{"formula": "ordered CrS1.5Se0.5", "sg": "P3m1, No. 156", "case": "at 4 GPa", "xc": "r2SCANh", "calculated band gap Eg [eV]": 0.56}